Computed values

NaGdCd10O8S4 (P1)
functional: r2SCAN meta-GGA
shear modulus: 18 GPa
Young's modulus: 50 GPa

Zr30BeIn4CBi18 (P31m)
functional: r2SCAN meta-GGA
shear modulus: 56 GPa
Young's modulus: 141 GPa

B1 MgTe
functional: r2SCAN meta-GGA
shear modulus: 34 GPa
Young's modulus: 83 GPa

Bi4SeS2 (R-3m)
functional: r2SCAN+rVV10
shear modulus: 18 GPa
Young's modulus: 46 GPa

Ag2FeCrSe4 (R3m)
functional: r2SCAN meta-GGA
shear modulus: 21 GPa
Young's modulus: 57 GPa

Mo31SiO47N (P1)
functional: r2SCAN+U
shear modulus: 61 GPa
Young's modulus: 167 GPa

Ba2Pd5Ge4 (Cmce)
functional: r2SCAN meta-GGA
shear modulus: 33 GPa
Young's modulus: 87 GPa

Ta3GaC2 (P6_3/mmc)
functional: r2SCAN meta-GGA
shear modulus: 160 GPa
Young's modulus: 394 GPa

4H hexagonal Ag
functional: r2SCAN+rVV10
shear modulus: 32 GPa
Young's modulus: 89 GPa
measured: Ag (Fm-3m): shear modulus = 28 GPa (approximate), Young's modulus = 83 GPa (polycrystal, annealed, commercial purity)

Mo6RhGa (Pm-3)
functional: r2SCAN meta-GGA
shear modulus: 114 GPa
Young's modulus: 299 GPa

La4SeSI4 (R-3m)
functional: r2SCAN+D4
shear modulus: 12 GPa
Young's modulus: 30 GPa

RbNaIn2Te4 (P4/mcc)
functional: r2SCAN+rVV10
shear modulus: 13 GPa
Young's modulus: 32 GPa